Computed values

At the LDA level, Ca1 Pb1 Te2 [P4/mmm] shows an elastic stiffness constant C13 of 10.10 GPa, an elastic stiffness constant C33 of 129.2 GPa, an elastic stiffness constant C44 of 13.36 GPa, a VRH Poisson's ratio of 0.272, a longitudinal wave velocity of the polycrystalline aggregate of 3.566 km/s and a transverse wave speed cT in a polycrystalline solid of 1.995 km/s.

At the MACE-MPA-0 (machine-learned potential) level, Ca1 La2 O6 Zr1 [R-3] shows an incompressibility of 85 GPa.

At the TPSS level, Hf4PtCu [P4/mmm] shows a mean density of states in a window of roughly ±0.2 eV centred on EF of 0.597 states/eV per atom.

At the r²SCAN level, PdAl [R-3m] shows a mean density of states in a window of roughly ±0.4 eV centred on EF of 0.307 states/eV per atom, a Hill shear modulus of 53.67 GPa, a VRH-averaged elastic modulus E of 145.9 GPa, an elastic stiffness constant C11 of 266.8 GPa, an elastic stiffness constant C12 of 131.6 GPa and an elastic stiffness constant C13 of 116.3 GPa.

At the HSE06 level, YInSe2 [R3m] shows a conduction-band effective mass of 0.46 mₑ.

At the HSE06 level, F6 Ga1 Y1 [Fm-3m] shows an a-axis lattice constant of 8.126 angstrom, a density of 3.375 g cm⁻³ and a mean nearest-neighbour distance of 1.929 angstrom.

According to OFR2, Ag2 Cs2 Te4 Ti1 [C222] (remark: doubtful) has a direction-averaged hole mass mh (harmonic mean) of 0.736 mₑ.

At the GGA-PBEsol level, C1 Cs1 P1 [R3m] shows a θD from the mean sound velocity of 95.62 K.

According to LDA, BaCd2S3 [Immm] (remark: without LO-TO splitting) has a highest phonon wavenumber at q = 0 (without LO–TO splitting) of 287 1/cm.

According to rev-vdW-DF2, Cu1 Hf1 Pt1 Si2 [I-4m2] has an average volume per atom of 15.2 Å³/atom.

At the OFR2 level, Ca2 O5 Zn3 [R3m] shows a direction-averaged hole mass mh (harmonic mean) of 1.001 mₑ.

At the PET-OMAD-S (machine-learned potential) level, Co2HfSi2 [I4/mmm] shows an incompressibility of 189 GPa.

At the r2SCAN+rVV10 level, Se1 Te1 Zr1 [C2/m] (+0.8% uniaxial strain parallel to [100]) (remark: without LO-TO splitting) shows a highest phonon wavenumber at q = 0 (without LO–TO splitting) of 237 1/cm.

According to mBEEF, Ni2 O4 Sn1 [Fd-3m] (remark: not the ground state) has a conduction-band effective mass of 0.33 mₑ.

At the HSE06 level, ordered Hf0.75Ti0.25O2 [C2/m] shows an average of the 6 shortest interatomic distances from the Ti site of 1.980 angstrom.

According to GGA-PBEsol, S1 Si1 Te1 [I2_12_12_1] has a direction-averaged hole mass mh (harmonic mean) of 0.623 mₑ, a Hill shear modulus of 14.96 GPa, a VRH-averaged elastic modulus E of 36.53 GPa, a highest Gamma-point phonon wavenumber of the calculated cell of 499.8 1/cm, a mixing energy relative to SiS2 and SiTe2 in the I-42d structure of 32.28 meV per atom and a VRH Poisson's ratio of 0.221.

According to rigid-ion Morse (force field), NaCl-type baria (under biaxial strain of +1% in the (001) plane) has an average volume per atom of 21.2 Å³/atom.

At the MACE-MPA-0 (machine-learned potential) level, BaAu2SnTe2Se2 [C2] shows a formation energy from the elements of -0.64 eV per atom.

At the GGA-PBEsol level, Cd3 Pb2 S1 Te4 [R3m] (cell parameters taken from Cd3Hg2STe4) (remark: without LO-TO splitting) shows a highest phonon wavenumber at q = 0 (without LO–TO splitting) of 207 1/cm.

At the GGA-PBEsol level, Cd2 Ge1 [Fm-3m] (remark: without LO-TO splitting) shows a highest phonon wavenumber at q = 0 (without LO–TO splitting) of 128 1/cm.

According to GGA-PBEsol, Bi1 Zr2 [I4/mmm] has a formation energy from the elements of -0.41 eV per atom.

At the GGA-PBEsol level, NaZnAs [P-6m2] shows a formation energy from the elements of -0.34 eV per atom.

At the PBEsol+D3(BJ) level, MgZn3Se4 [Pm] shows a transverse wave speed cT in a polycrystalline solid of 2.031 km/s and a θD from the mean sound velocity of 238.7 K.

According to r²SCAN, molybdenum diarsenide (MoAs2) [C2/m] (at 10 gigapascals) has a θD from the mean sound velocity of 476.0 K.